First-principles data

formula  space group  case  theory  calculated band gap [eV]
Br₆GeTlY(112̄0) slab  P312, #149  thickness t = 7.2 Å  DFT-PBEsol  3.25
As₃GaIn₄Sb₂(010) slab  Cm, #8  thickness t = 8.7 Å  DFT-HSE06  1.43
MoPd3  R-3m  (11-20) surface, 5.5 Å film  DFT-HSE06  0.00
AuAg2In  I4/mmm  (100) surface, 6.1 Å film  TM  0.00
Se₆VZr₂  R3̄, #148  -  MS-B86bl  0.00
SnGe4Si  I-4m2  -  HSEsol  0.55
IrMgSc₂  -  (110)-cut slab, thickness ≈ 9 Å, indices referred to the ordered cell, Rh substituted for the outermost Ir  mBEEF  0.00
InCl3  -  sheet  GW (G0W0 from PBEsol)  6.94